Computed values

| compound | space group | system | functional | remark | axial ⁹¹Zr hyperfine coupling b (A∥ = a + 2b) [MHz] |
|---|---|---|---|---|---|
| monoclinic ZrO2 | P21/c | Sc on Zr's site next to interstitial H, charge -1, spin 1/2, about C1 symmetry, nucleus: Zr with 7 O at 2.13 to 2.26 Å, with the most spin | HSE06 hybrid DFT | hardly checked against measurements for such a metal; this charge is never the stable one; the orbital term is left out, and may be large; the isotropic part lacks core polarization | -11.3 |